When ordered Hf$_{0.25}$Ti$_{0.25}$Zr$_{0.5}$O$_{2}$ (P$\bar{1}$) is calculated with r2SCAN meta-GGA (remark: doubtful: it includes the strain energy of another functional's geometry), the formation energy referenced to the P21/c phases of HfZrO$_{4}$ and TiZrO$_{4}$ is 6.367 meV atom⁻¹.